1. CuSi₂Sb₃ [Cc]: r2SCAN meta-GGA density 5.08 g/cm³, energy above competing phases 144 meV/atom, cohesive energy 3.35 eV/atom
2. GaAl₃₅As₃₆ [P-3m1]: r2SCAN meta-GGA density 4.73 g/cm³, energy above competing phases 324 meV/atom, cohesive energy 3.52 eV/atom, states at Fermi level 0.15 per eV per atom
3. beta-ZnMoO₄: r2SCAN+U density 5.72 g/cm³, energy above competing phases -29 meV/atom [measured: ZnMoO4 (P-1): density = 4.34 g/cm³]
4. V₂AlS [P6₃/mmc], NM calculation: r2SCAN meta-GGA density 4.59 g/cm³, cohesive energy 4.40 eV/atom, states at Fermi level 0.537 per eV per atom
5. PdSe [P42/m]: r2SCAN meta-GGA density 7.68 g/cm³, energy above competing phases -23 meV/atom, cohesive energy 3.70 eV/atom, states at Fermi level 0.05 per eV per atom [measured: density = 7.8 g/cm³]
6. NiIrSi [Pnma]: OFR2 density 12.84 g/cm³, states at Fermi level 0.65 per eV per atom
7. Y₇Zr₈RuN₁₆ [P-1]: r2SCAN meta-GGA density 6.74 g/cm³, energy above competing phases 85 meV/atom, cohesive energy 6.72 eV/atom, states at Fermi level 0.30 per eV per atom
8. Ba₂₄RuV₇O₄₀ [I-4m2]: r2SCAN+U density 5.78 g/cm³, energy above competing phases 56 meV/atom
9. Sc₅SiTe₅ [C2/m]: GGA-PBEsol density 5.32 g/cm³, energy above competing phases 49 meV/atom, states at Fermi level 0.26 per eV per atom
10. BiScSe₃ [P2₁/m]: r2SCAN meta-GGA density 5.75 g/cm³, energy above competing phases 28 meV/atom, cohesive energy 3.95 eV/atom
11. ζ-Cu₁₀Sn₃ [P6₃/m]: r2SCAN meta-GGA density 9.13 g/cm³, energy above competing phases 31 meV/atom, cohesive energy 3.72 eV/atom, states at Fermi level 0.22 per eV per atom [measured: Cu10Sn3 (ζ-bronze, P63): density = 8.95 g/cm³ (directly measured density)]
12. RuAuSb6 [C2/m]: r2SCAN+rVV10 density 8.08 g/cm³, energy above competing phases 19 meV/atom, cohesive energy 3.52 eV/atom, states at Fermi level 0.44 per eV per atom
13. gurimite (Ba₃V₂O₈): r2SCAN+rVV10 density 5.25 g/cm³, energy above competing phases -151 meV/atom, cohesive energy 6.22 eV/atom [measured: density = 5.14 g/cm³]
14. A-type Ce₂O₃: r2SCAN meta-GGA density 6.92 g/cm³, cohesive energy 6.92 eV/atom [measured: density = 6.86 g/cm³ (293 K)]
15. Pd3Tl [Pm-3m]: r2SCAN meta-GGA density 13.12 g/cm³, energy above competing phases 35 meV/atom, cohesive energy 3.81 eV/atom, states at Fermi level 0.86 per eV per atom
16. RbCuMnSe₂ [I-4m2]: r2SCAN+rVV10 density 5.15 g/cm³, energy above competing phases -20 meV/atom, cohesive energy 3.72 eV/atom